crystal	case	functional	remark	segregation energy from the NiSi lattice interior, interstitial reference site (negative = stable segregation) [eV]
interstitial C at the (011) twin boundary in MnP-type NiSi	most stable interstitial site, one solute atom per 0.66 nm²	r2SCAN	not checked against measurements	-0.66